Calculated properties

DFT-r2SCAN predicts that a near-interface N_O defect in a-Al2O3/In2O3(001) (bixbyite) (depth into In2O3 (bixbyite) from interface 1: 2.5 Å) (remark: one site in one model; a metastable level in HSE06; includes a wider rearrangement of the stack; the same calculation in HSE06 missed its lab check) has a charge-transition level (+3/+2) above the valence band edge of bixbyite In2O3 of 0.99 eV and a charge-transition level (+2/+1) above the valence band edge of bixbyite In2O3 of 0.93 eV.